Computed values

| compound | symmetry | functional | result |
|---|---|---|---|
| Ti<sub>4</sub>Sr<sub>3</sub>RaO<sub>12</sub> | No. 123 | r2SCAN | hole mass (in the ab plane) 2.1 m_e; hole mass (along c) 2.5 m_e |
| C<sub>2</sub>H<sub>5</sub>KN<sub>3</sub>O<sub>3</sub>PS<sub>2</sub> | No. 2 | r2SCAN+rVV10 | hole mass (at 5° from a) 5.3 m_e; hole mass (at 21° from [011]) 14 m_e; hole mass (at 7° from [01−1]) 50 m_e |